| compound | space group | system | functional | density of states within about 0.4 eV of the Fermi level [states/eV per atom] |
|---|---|---|---|---|
| AgCu19 | P-1 | neutral Cu vacancy (site 3 of 10), 40-atom cell | HSE06 | 0.224 |